DFT results

indium(I) bromide (InBr) in Cmcm by LDA (remark: without LO-TO splitting) -> maximum zone-center phonon frequency (no LO-TO splitting) 108 cm^-1
RuAu2O5 in I4mm by HSE06+D3(BJ) -> calculated VBM–CBM gap 0.00 eV
mercuric bromide (HgBr2) in Cmc21, pressurized to 4.5 GPa by HSE06@PBE -> calculated VBM–CBM gap 2.61 eV; vs experimental value: HgBr2 (Cmc21) at ambient pressure: band gap 3.5 eV
Na2PbF2I4 in I4/mmm by SevenNet-l3i5 (machine-learned potential) -> ΔE_f -1.19 eV atom⁻¹
HfTi2Si3 in C2/c by PBEsol (remark: without LO-TO splitting) -> maximum zone-center phonon frequency (no LO-TO splitting) 469 cm^-1
CB4Cl6O in R3m, pressurized to 1.5 GPa by r2SCAN+D3(BJ) (remark: doubtful: two programs disagree under rVV10) -> electron effective mass 1.83 m_0
CsYbBr3 in Pm-3m by PBEsol -> longitudinal acoustic velocity (polycrystalline average) 2.917 km s⁻¹, transverse elastic wave velocity in the polycrystal 1.644 km s⁻¹, Θ_D (elastic) 166.6 K
Nb3VO10 in P1, (001) in-plane biaxial strain of +1.6% by AK13 -> calculated minimum direct energy gap 2.345 eV